Simulation summary

When CaPt₄Au₈ [C2/m, monoclinic] is calculated with rev-vdW-DF2, the electronic density of states near the Fermi level (within about 0.4 eV) is 0.480 states/eV per atom.

We ran rMS-RPBEl on a substitutional gallium impurity at the germanium site (GaGe) in SrRuFeGe₂ [I-4m2, tetragonal] (doped with 25% gallium) and found that its electronic density of states near the Fermi level (within about 0.4 eV) is 0.506 states/eV per atom, its spin polarization P close to the Fermi level is -21.54 %, its net spin magnetization integrated over the cell is 4.305 μB and its maximum spin magnetic moment on a single atom is 2.319 μB.

When Hf3Zr3Co4Si6 [Amm2] is calculated with HSE12, the electronic density of states near the Fermi level (within about 0.4 eV) is 0.425 states/eV per atom.

We ran r²SCAN+D3(BJ) on WMoGeSi₃ [P4/mmm, tetragonal] and found that its electronic density of states near the Fermi level (within about 0.4 eV) is 0.117 states/eV per atom.

When a substitutional aluminum impurity at the niobium site (AlNb) in cubic perovskite BaNbO₃ [Pm-3m, cubic] (1 in every 7 substituted) is calculated with r²SCAN+SOC, the electronic density of states near the Fermi level (within about 0.4 eV) is 0.218 states/eV per atom.

When a neutral niobium-on-tantalum antisite defect (NbTa) (site 2 of 3) in Ta₅NbMo₆ [Immm, orthorhombic] (supercell size: 24 atoms) is calculated with r2SCAN, the electronic density of states near the Fermi level (within about 0.4 eV) is 0.731 states/eV per atom.

We ran r2SCAN on a substitutional bismuth impurity at the tin site (BiSn) (site 1 of 3) in LaPtSn₂ [P2₁/m, monoclinic] (1 in every 16 substituted) and found that its electronic density of states near the Fermi level (within about 0.4 eV) is 0.340 states/eV per atom.

We ran r²SCAN+SOC on a neutral Cu-on-Pt antisite in PtPd6Cu [P4/mmm] (32-atom cell) and found that its electronic density of states near the Fermi level (within about 0.4 eV) is 1.294 states/eV per atom.

We ran r²SCAN+D3(BJ) on MgIn3Ga2O8 [Imm2] and found that its electronic density of states near the Fermi level (within about 0.4 eV) is 0.093 states/eV per atom.

When the neutral tin vacancy (VSn) (site 1 of 3) in Ca₂RhIr₃Sn₄ [P-4m2, tetragonal] (supercell size: 30 atoms) is calculated with r²SCAN+SOC, the electronic density of states near the Fermi level (within about 0.4 eV) is 0.468 states/eV per atom.

We ran HSE06 on a substitutional gold impurity at the zinc site (AuZn) (9-fold site) in Y₂PtZn₅ [P2₁/m, monoclinic] (1 in every 20 substituted) and found that its electronic density of states near the Fermi level (within about 0.4 eV) is 0.406 states/eV per atom.

When the neutral aluminum vacancy (Vac_Al) in Zr₂V₃Al [R-3m, rhombohedral] (supercell size: 24 atoms) is calculated with HSEsol, the electronic density of states near the Fermi level (within about 0.4 eV) is 1.177 states/eV per atom.

We ran r2SCAN on the neutral germanium vacancy (VGe) (site 6 of 6) in Sn₃Ge₇Si₂ [C2, monoclinic] (supercell size: 36 atoms) and found that its electronic density of states near the Fermi level (within about 0.4 eV) is 0.180 states/eV per atom.

When Mg₆Ga₅N [R-3c, rhombohedral] is calculated with PBEsol, the electronic density of states near the Fermi level (within about 0.4 eV) is 0.279 states/eV per atom.

We ran rMS-RPBEl on a substitutional potassium impurity at the barium site (KBa) in BaIrGa₆ [P4/mmm, tetragonal] (1 in every 4 substituted) and found that its electronic density of states near the Fermi level (within about 0.4 eV) is 0.393 states/eV per atom.

We ran PBEsol on Sr₂RuZnO₆ [C2/m, monoclinic] and found that its electronic density of states near the Fermi level (within about 0.4 eV) is 0.387 states/eV per atom, its spin polarization P close to the Fermi level is 65.02 % and its maximum spin magnetic moment on a single atom is 1.060 μB.

We ran PBEsol on a neutral carbon interstitial (Cᵢ) in CaScSe₂ [P4/nmm, tetragonal] (supercell size: 32 atoms) and found that its electronic density of states near the Fermi level (within about 0.4 eV) is 0.315 states/eV per atom.

We ran MS-B86bl on AuSn₂Sb [R3m, rhombohedral] (remark: doubtful) and found that its electronic density of states near the Fermi level (within about 0.4 eV) is 0.515 states/eV per atom.

When a neutral copper-on-silicon antisite defect (CuSi) in Cu₂PdSiTe₄ [I-42m, tetragonal] (supercell size: 32 atoms) is calculated with r2SCAN, the electronic density of states near the Fermi level (within about 0.4 eV) is 0.570 states/eV per atom.

We ran PBEsol on MgNiP [P4/nmm, tetragonal] and found that its electronic density of states near the Fermi level (within about 0.4 eV) is 0.525 states/eV per atom.

When a substitutional zinc impurity at the copper site (ZnCu) in Pt₂AuCu [P6₃/mmc, hexagonal] (doped with 25% zinc) is calculated with HSE06, the electronic density of states near the Fermi level (within about 0.4 eV) is 0.353 states/eV per atom.

We ran SG4 on I substituting for Te (6-fold site) in Bi2Te3-type In2Te3 [R-3m] (1 in 21) (remark: doubtful: the result may owe much to the strain of another method's geometry) and found that its electronic density of states near the Fermi level (within about 0.4 eV) is 0.183 states/eV per atom.

When Sn substituting for Co in fluorite-type CoSi2 [Fm-3m] (1 in 8) is calculated with HSE03, the electronic density of states near the Fermi level (within about 0.4 eV) is 0.175 states/eV per atom.

We ran PBEsol on the neutral palladium vacancy (Vac_Pd) (site 1 of 5) in VPd₁₄Ga [P4/mmm, tetragonal] (supercell size: 32 atoms) and found that its electronic density of states near the Fermi level (within about 0.4 eV) is 1.127 states/eV per atom.